When KFeAlH6 [P312, No. 149] is calculated with r²SCAN, the crystallographic density Dx is 2.28 g/cm^3, the energy above the convex hull of competing phases is -41 meV atom⁻¹ and the E_coh per atom is 2.79 eV atom⁻¹.